Rh6CoPt2 (space group C2/m), (100) surface, 21.6 Å film | r²SCAN | work function φ: 4.67 eV
(100) Pt2CaGeSi surface (space group P4/nmm), 12.7 Å film | rev-vdW-DF2 | work function φ: 4.20 eV